Calculated properties

[r2SCAN-D4//ωB97X-D3(BJ)] gas-phase ion-pair formation e⁻ + TiPhCl3 → TiCl3⁻ + Ph⁺ + e⁻ (remark: not checked against measurements): 0 K thermochemical limit for the reaction = 9.11 eV
[optB88-vdW//r2SCAN+rVV10] clean Cu(111) surface, reaction Ru(tmm)(CO)3 → Ru(tmm)(CO)2* + CO* (Ru(tmm)(CO)3 = tricarbonyl(trimethylenemethane)ruthenium) at a full inhibitor layer of 1,3-dimethylimidazol-2-ylidene (bound by IMe → C5H7N2* + ½ H2; 3.4 per nm²), 1.48 nm² surface unit cell (remark: not checked against measurements): reaction energy to the adsorbed products, relative to the separated reactants = -0.22 eV
[ωB97M-V//ωB97X-D3(BJ)] gas-phase dissociation MgH(OiPr)⁻ → MgH + OiPr⁻ (remark: not checked against measurements): 0 K dissociation energy = 2.63 eV
[r2SCAN+rVV10//rev-vdW-DF2] CH3Cl adsorbed on the Co/Si-terminated CoSi2(110) surface (remark: the same calculation in rev-vdW-DF2 missed its lab check): energy of adsorption (negative = exothermic) = -0.62 eV, formation energy E_f with respect to gaseous CH4, HCl and H2 = 0.32 eV
[RPBE ΔSCF on r2SCAN+rVV10 geometries] clean Rh(111) surface, Si atom (bonded to N and 3 C; one of 2 alike) of intact adsorbed SiMe3(NHSiMe3), coverage 1.01 × 10¹⁴ cm⁻² (remark: not checked against measurements; at best metastable, as a reacted form is lower): core-level Si 2p3/2 binding-energy shift (relative to Si bonded to N and 3 C in gaseous SiMe3(NHSiMe3), after adding the adsorbate-free surface's work function) = -0.59 eV
[B3LYP-D4/C-PCM with no outer waters] aqueous [Ce(H2PO4)(H2O)8]³⁺, tricapped trigonal prismatic, singlet, ligand bound by 1 phosphoryl O, protonated at phosphoryl O ×2; ligand, in any protonation state: phosphate: bond length from Ce to the ligand's phosphoryl O = 2.204 Å, r_min(Ce–O_water) = 2.453 Å, Ce–H2O bond length (max) = 2.524 Å
[HSE06 on r2SCAN+rVV10 geometries] tetragonal (P42/nmc) ZrO2 with Y on 6.25% of the cation sites, Ce on 3.12% of the cation sites and compensating vacancies on 1.56% of the O sites, stress-free, one quasi-random Zr29Y2CeO63 cell (remark: the same calculation in r2SCAN+rVV10 missed its lab check): total energy relative to the ferroelectric orthorhombic phase (Pca21) = 1.4 meV per formula unit
[rev-vdW-DF2//r2SCAN+rVV10] initially bare amorphous InGaZnO4, after replacing 1.7 O per nm² by 2 Br each, reaction O(surface) + Br2(g) → 2 Br(surface) + 1/2 O2(g), 1.16 nm² cell (remark: not checked against measurements; one patch of a glass that a learned potential made): mean reaction energy between zero coverage and this coverage = -1.32 eV
[HSE06 on r2SCAN geometries] bulk InAs (F-43m) in which Sc substitutes for 6.25% of the In (N_Sc = 1.1×10²¹ cm⁻³), neutral dopants in a periodic supercell, lattice constants fixed at the undoped r2SCAN+rVV10 values, without SOC (remark: not checked against measurements): free carriers per dopant in the host bands = 0.00, calculated EC − EV of the undoped host = 0.377 eV, calculated minimum filled-to-empty band gap E_gap of the doped material across the Brillouin-zone sampling points = 0.735 eV
[HSE06 (relaxed in HSE06)] H-occupied O vacancy in amorphous In-Zn oxide with In:Zn = 1:5, site mean (remark: a learned potential made the glass; not checked against measurements; the RPA puts such levels lower in energy; leaves out sites that trap nothing, so probably too deep for the whole film; some of its traps are shallow in r2SCAN, and may ionise in a larger cell): charge-state transition level (+/-) under the CBM = -0.82 eV, position of the +1/-1 charge-state transition below the conduction band bottom, once each charge state has taken any downhill hop = -0.88 eV
[DFT-r2SCAN] arsenic on Si sites in the tetragonal WSi2(110) / Ti-terminated TiN(111) coincidence interface, 1 solute per 0.71 nm², 4:9 surface unit cell match, twist angle 0.2°, TiN strain 1.2% and 0.4% (remark: this method missed its lab check; an idealized interface, with no sites tried inside the TiN; the conductor would break within itself first): Rice-Wang change in work of separation per solute atom, solute on the WSi2 fracture surface (negative if embrittling) = -0.66 eV, change in work of separation per unit area, solute on the WSi2 fracture surface = -0.15 J/m²
[RPBE//rev-vdW-DF2] the reaction CH2NH* → CH2N* + H* on Al/Rh-terminated RhAl(110): activation barrier relative to the adsorbed reactant = 0.91 eV, ETS − E(gas-phase reactant) = 0.37 eV
[HSE06-D3(BJ)//r2SCAN+rVV10] otherwise H-covered 4H-SiC(000-1) with bilayer steps, reaction CH3* + H* → CH4(g) (recombinative desorption) at two neighbouring atoms of a step's edge (Si-CH3 and Si-H), 2.62 nm² cell (remark: not checked against measurements; a state with two lone dangling bonds may have a lower, spin-polarized form; a structure isn't fully relaxed; its electronic state is in doubt): reaction energy to the separated products = 2.95 eV, reaction energy to the adsorbed products, before desorption = 2.75 eV, desorption energy of the gaseous product = 0.19 eV
[LAK on r2SCAN geometries] In-Ga-Zn oxide (amorphous, 3:1:2 metal atomic ratio), O atom (bonded to 1 In, 1 Ga and 1 Zn; 3.29 Å from the defect) at an O vacancy (charge 0; the missing O was bonded to 3 In; nearest metals In at 1.3 Å, In at 1.9 Å, In at 2.6 Å, In at 3.6 Å and Zn at 3.8 Å) (remark: such values missed their lab check; a learned potential made the glass; the sign means little, as η is near 1): oxygen-17 quadrupolar coupling C_Q = -3.00 MHz
[DFT-PBEsol] OH-terminated α-cristobalite SiO2(101) with 4.9 single Si-OH groups per nm², band of the bend of OH bonded to Si (the highest in wavenumber of 3 such; one mode per cell) at the reacting site before the step Hf-O-H* + HfCl4 → Hf-O-HfCl3* + HCl (earlier: HfCl4 binds at O-H and loses Cl as HCl, then H2O replaces the grafted group's Cl with OH, releasing HCl (three times)), 1.6 nm² supercell (remark: such values missed their lab check in r2SCAN+rVV10): ν̃_harm = 1108 1/cm
[DFT-r2SCAN] interstitial H in the near-interface region of the Al2O3/GaN(0001) system, 0.8 Å into the GaN from interface 2, the N face, (000-1), of GaN against Al2O3, bonded to 1 N at charge +1, bonded to 3 Al at charge -1, Fermi level at the VBM of GaN, against H2 molecules (remark: one site in one model; the H stays a proton, with its electrons on the stack's own atoms; not checked against measurements): ΔHf (q = 0) = 2.50 eV